Si–O bond rupture in Si(OH)₃-OH on reaction with HF in aqueous medium, 2 additional explicit water molecules, 1 M etchant, associative mechanism by LC-ωPBE-D3(BJ)/SMD//B3LYP-D4 (remark: this method missed its lab check) → Gibbs free energy barrier at 25 °C (largest rise from the reactants or any preceding minimum) 70.0 kJ/mol, log10(k_Eyring/s⁻¹) per bond at 25 °C with 1 mol/L etchant 0.5